Simulation summary

[r2SCAN] NbTa4N5 in #187, neutral tantalum vacancy defect (site 2 of 2), cell size N_atoms = 40: DOS near E_F (about ±0.4 eV) = 0.176 states/eV per atom